formula, symmetry, case, functional, remark, result
Mg₆SbPN₂, #123, -, HSE06, -, calculated Eg^dir 1.69 eV; calculated E_gap with SO coupling 1.61 eV; ρ_calc 3.54 g/cm3; formation energy with respect to competing phases 21 meV per atom
MoAs₂Te₂, #156, -, r2SCAN, -, ρ_calc 6.02 g/cm3; formation energy with respect to competing phases 0 meV per atom; cohesive energy (E_coh) 3.36 eV atom⁻¹
RbBiTi₂O₆, #38, -, r2SCAN, -, εs 20.0
MnAgAs, #129, -, r2SCAN, -, "electron density-of-states effective mass 0.12 m_0; lightest principal electron mass 0.10 m_0; largest principal value of the conduction-band effective mass tensor 0.22 m_0; energy of the next band above the CBM at the same k-point, relative to the CBM 1.27 eV; hole density-of-states effective mass 1.80 m_0; minimum eigenvalue of the hole effective-mass tensor 1.06 m_0"
RbNbWO₆, #76, -, r2SCAN, -, magnetic moment per atom 0.00 μB/atom
Ir₂PtBe, #99, -, r2SCAN, -, formation energy from the elements -0.26 eV atom⁻¹
Heusler LiAg₂In, -, -, linear response in PBEsol, -, electron-phonon coupling constant λ 0.41
RbLiSn₂P₂, #164, "gap: HSE06, wavelength: 589, thickness: 500", "r²SCAN with independent particles and HSE06's gap, where absorption reaches 1 per μm", "by direct transitions alone, 0.24 eV above the indirect gap", optical absorption edge taken at α = 1 μm⁻¹ 0.93 eV
Cs₂NbOCl₅, #107, -, r²SCAN+rVV10, -, formation energy from the elements -2.21 eV atom⁻¹
MgGePCl3, Pm, -, HSE06, -, calculated Eg^dir 3.20 eV
ScTiTaO₆, #7, -, r2SCAN, -, high-frequency relative permittivity 5.14; lowest zone-centre optical mode frequency 73 1/cm; ω_max(Γ) with LO–TO splitting 856 1/cm; average frequency ω_avg of the polar lattice vibrations 243 1/cm
Li3BiSe3, R3c, -, r²SCAN+rVV10, -, pressure coefficient of the mean refractive index 50.41 10⁻³ per GPa; maximum stress-optic coefficient 59.51 per TPa; highest AO figure of merit for longitudinal acoustic waves 268.8 10⁻¹⁵ s³/kg; highest value of the Brillouin figure n⁷p²/(ρv) 1393.6 10⁻⁹ m² s/kg